Calculated properties

Formula & System & Method & Remark & Binding energy (positive if bound) relative to interstitial H 4.8 Å into the Al0.25Ga0.75N (Fermi level at the VBM of Al0.25Ga0.75N) [eV] & Binding energy (positive if bound) relative to interstitial H 4.8 Å into the Al0.25Ga0.75N (Fermi level at mid-gap of Al0.25Ga0.75N) [eV] & Binding energy (positive if bound) relative to interstitial H 4.8 Å into the Al0.25Ga0.75N (Fermi level at the CBM of Al0.25Ga0.75N) [eV] \\
\hline
N dangling bond (backed by two Ga and one Al) with added H near the interface of SiO2 on the polar faces of Al0.25Ga0.75N & distance from interface 2 1.1 Å, within Al₀.₂₅Ga₀.₇₅N, (0001̄) N-face in contact with SiO₂ & DFT-r2SCAN & one site in one model; a lower structure may be missing; not checked against measurements & 2.10 & 3.34 & 2.23 \\